Calculated properties

TiWS₃Se (R3m)
functional: rVV10
elastic constant C33: 52.88 GPa
elastic constant C44: 10.45 GPa
Poisson's ratio (Hill average): 0.271

MgHg₂ZnTe₄ (P4̄m2), ε_[001] = +0.5%, uniaxial
functional: HSE06
electron effective mass: 0.08 electron masses

CuPS3 (P42/mnm), at 4 GPa
functional: r2SCAN
hole mass (harmonic mean over directions): 1.348 m_e

MgLa₂ (I4/mmm)
functional: HSE03
calculated band gap: 0.00 eV